Calculated properties

## Sr2In2Al intermetallic (space group C2/m), neutral strontium self-interstitial (Sr_i), 30-atom cell, from the pure elements
SOGGA11 results
remark: doubtful: it includes the strain energy of another functional's geometry
defect formation enthalpy ΔHf: 2.60 eV

## CuTi2O5 (space group C2/c), neutral O vacancy (2-fold site), 32-atom cell, from the pure elements
DFT (r2SCAN) results
defect formation enthalpy ΔHf: 4.29 eV

## Rh3Zn2Al intermetallic (space group Cmmm), neutral aluminum vacancy (VAl), 36-atom cell, from the pure elements
DFT (PBEsol) results
defect formation enthalpy ΔHf: 4.74 eV

## silver zinc gallium selenide AgZnGaSe3 (space group Cm), neutral zinc-on-gallium antisite defect (ZnGa), 36-atom cell, from the pure elements
hybrid DFT (HSE06) results
remark: doubtful: it includes the strain energy of another functional's geometry
defect formation enthalpy ΔHf: 0.66 eV

## ruthenium bromide RuBr3 (space group P63/mcm), neutral bromine vacancy (VBr), 24-atom cell, Ru-rich
hybrid DFT (HSE06) results
remark: doubtful: it includes the strain energy of another functional's geometry
defect formation enthalpy ΔHf: 0.80 eV

## Ta3W2Mo intermetallic (space group Cmmm), neutral molybdenum-on-tantalum antisite defect (MoTa) (next to 2 Mo and 6 W), 36-atom cell, from the pure elements
DFT (r2SCAN) results
defect formation enthalpy ΔHf: 0.01 eV

## NbMo3S3Se5 (space group Cm), neutral Se vacancy (site 5 of 5), 24-atom cell, from the pure elements
DFT (r2SCAN) results
remark: doubtful: it includes the strain energy of another functional's geometry
defect formation enthalpy ΔHf: 2.95 eV

## titanium nickel silicide TiNi2Si2 (space group I4/mmm), neutral titanium-on-silicon antisite defect (TiSi), 25-atom cell, from the pure elements
SevenNet-l3i5 (machine-learned potential) results
defect formation enthalpy ΔHf: 1.73 eV

## scandium lead bismuth oxide ScPb2BiO6 (space group P21/c), neutral bismuth vacancy (VBi), 40-atom cell, from the pure elements
PET-MAD-S 1.6+D3(BJ) (machine-learned potential) results
defect formation enthalpy ΔHf: 5.77 eV

## FeCo2 intermetallic (space group R3m), neutral cobalt-on-iron antisite defect (CoFe) (6-fold site), 24-atom cell, Fe-rich
hybrid DFT (HSE06) results
remark: doubtful: it includes the strain energy of another functional's geometry
defect formation enthalpy ΔHf: -0.11 eV

## Sr2AuAl (space group R3m), neutral Sr vacancy (site 2 of 2), 52-atom cell, from the pure elements
hybrid DFT (HSE06) results
remark: doubtful: it includes the strain energy of another functional's geometry
defect formation enthalpy ΔHf: 1.93 eV

## GaAl2P2As (space group Cm), neutral copper in an interstitial position (Cu_i), 36-atom cell, from the pure elements
SevenNet-l3i5 (machine-learned potential) results
defect formation enthalpy ΔHf: 0.92 eV